DFT results

According to rev-vdW-DF2, adsorbed HI on Mo(110) with preadsorbed CO at 12.5 per nm² (1.12 nm² cell) has a I-H bond length within the adsorbate of 1.63 Å.